With optB88-vdW, we obtain for SiGe (Cm) (remark: doubtful: it includes the strain energy of another functional's geometry) a relative energy vs. I212121 ordering of 1.868 meV atom⁻¹. Calculations on BeSiCO (Pm) with DFT-PBEsol yield a relative energy vs. I212121 ordering of 122.1 meV atom⁻¹. With GFN1-xTB (tight binding), we obtain for SnSi3Ge4 (I-42m) a relative energy vs. I212121 ordering of -6.852 meV atom⁻¹. Calculations on AgGaSSe (P1) (P1 order with 67% unlike pairs) with hybrid DFT (HSE06) (remark: doubtful: it includes the strain energy of another functional's geometry) yield a relative energy vs. I212121 ordering of -1.621 meV atom⁻¹. With hybrid DFT (HSE06), we obtain for SnSSe (Pc) (remark: doubtful: it includes the strain energy of another functional's geometry) a relative energy vs. I212121 ordering of 0.708 meV atom⁻¹. With DFT (r2SCAN), we obtain for GeSSe (C2) (C2 order) (remark: doubtful: it includes the strain energy of another functional's geometry) a relative energy vs. I212121 ordering of 1.236 meV atom⁻¹. Calculations on Cd2SSe (C2) with DFT (LDA) yield a relative energy vs. I212121 ordering of 0.711 meV atom⁻¹.